Calculated properties

Zr₅Ni₄Al (P4/m), +0.8% strain applied along the [110] axis
functional: DFT (PBEsol)
average volume per atom: 17 Å^3/atom

titanium diselenide (TiSe₂) (R-3m), +2.4% biaxial (0001) strain at constant perpendicular cell length
functional: SOGGA
average band velocity magnitude at EF: 3.254 10⁵ m/s

ScPd₆Sb (P4/mmm), +2.4% biaxial (100) strain at constant perpendicular cell length
functional: DFT (PBEsol)
near-Fermi-level density of states (DOS, window half-width ≈ 0.2 eV): 0.343 states/eV per atom
strain energy Es: 20.73 meV atom⁻¹
mean in-plane normal stress in the tension-positive convention: 8.375 GPa

zirconium molybdate (ZrMo₂O₈) (P-3m1), at p = 3 GPa
functional: r2SCAN+rVV10
hole conductivity effective mass (directional harmonic mean): 2.180 m_e

Ge₂Sn₃C₃ (Pm), +0.75% strain applied along the [100] axis
functional: rVV10
near-Fermi-level density of states (DOS, window half-width ≈ 0.2 eV): 0.065 states/eV per atom

chalcopyrite cadmium silicon arsenide
functional: DFT (PBEsol)
bulk modulus: 67 GPa

SrZrSb (I4/mmm), biaxial ε∥ = +2.4%, (001) plane
functional: TM
near-Fermi-level density of states (DOS, window half-width ≈ 0.2 eV): 1.063 states/eV per atom
strain energy Es: 9.981 meV atom⁻¹
mean in-plane normal stress in the tension-positive convention: 2.233 GPa

β-beryllium oxide, biaxial ε∥ = +1%, (001) plane
functional: GW (G0W0 from PBEsol)
computed direct gap Eg,dir: 9.807 eV
observed: unstrained BeO (P63mc): band gap = 10.6 eV

ordered Fe₃Ga₀.₅In₀.₅ (P4/mmm)
functional: AM05
near-Fermi-level density of states (DOS, window half-width ≈ 0.2 eV): 0.458 states/eV per atom
spin polarization near the Fermi level: -42.74 %
largest local spin magnetic moment μ_spin: 2.387 μB

VSn₂ (Fddd)
functional: DFT (PBEsol)
near-Fermi-level density of states (DOS, window half-width ≈ 0.4 eV): 0.692 states/eV per atom

Cd2OSe (P4/nmm)
functional: DFT (r2SCAN)
remark: doubtful: the gap is so narrow that the bands may be crossed or inverted
computed direct gap Eg,dir: 0.573 eV

SrSi₄O₉ (P-6c2)
functional: TM
average volume per atom: 12 Å^3/atom

Hg2MgO3 (Cmc21)
functional: SevenNet-l3i5 (machine-learned potential)
Hill-averaged shear modulus GH: 18.45 GPa
Hill-averaged Young's modulus: 51.70 GPa
Voigt-Reuss-Hill Poisson ratio ν_VRH: 0.401
polycrystalline longitudinal elastic wave velocity vl: 3.715 km/s
polycrystalline shear wave velocity: 1.508 km/s
Debye temperature ΘD from the average sound velocity: 201.1 K

Zr₃ZnP (Cmcm)
functional: PET-MAD-S 1.6 (machine-learned potential)
remark: doubtful: it relaxed to a cell whose proportions differ from the given one's by over 8%
bulk modulus: 116 GPa

Fe₂Ga₂Se₅ (P-3m1), using the Fe₂Ga₂S₅ cell parameters
functional: r2SCAN+rVV10
magnetization M: 0.8 μ_B/atom

YNbSe₄ (C2/c), biaxial ε∥ = +0.75%, (100) plane
functional: MACE-MPA-0 (machine-learned potential)
strain energy Es: 0.570 meV atom⁻¹
mean in-plane normal stress in the tension-positive convention: 0.490 GPa